First-principles data

[PBEsol on r2SCAN geometries] silver in place of an ruthenium atom in amorphous Ru70Ta30, site-averaged (remark: the same calculation in r2SCAN missed its lab check; a learned potential made the glass; only 2 sites gave a value; sites were chosen for an easy hop of the host's atom): Ea(vacancy hop) − Ea(Ru self-hop), from barrier difference minus vacancy binding = -0.62 eV